DFT results

* NpAc3Rb4Te8 (#166): r2SCAN+rVV10 volume magnetization μ0M 0.069 T
* ReRb2S4 (#62): r2SCAN+rVV10 volume magnetization μ0M 0.057 T, spin polarization P at the Fermi energy 99 %
* CuRhNi6 (#69): r2SCAN volume magnetization μ0M 0.68 T, spin polarization P at the Fermi energy -72 %
* Ba4Pd (P2/m): r2SCAN+rVV10 volume magnetization μ0M 0.014 T, spin polarization P at the Fermi energy -8 %
* Co2FeV3(PO4)6 (P1): r2SCAN+U volume magnetization μ0M 0.14 T
* Ga4Fe3Hf2 (#69): r2SCAN volume magnetization μ0M 0.45 T, spin polarization P at the Fermi energy 26 %
* warwickite-type CoFeO4B: r2SCAN+U volume magnetization μ0M 0.34 T
* Fe3Mo2Si (#194): r2SCAN volume magnetization μ0M 1.13 T, spin polarization P at the Fermi energy 9 %